Simulation summary

Ir1 Na1 Te2 (space group P63/mmc), -1.5% biaxial strain in the (0001) plane / GGA-PBEsol (remark: without LO-TO splitting) / top optical phonon: 194 cm⁻¹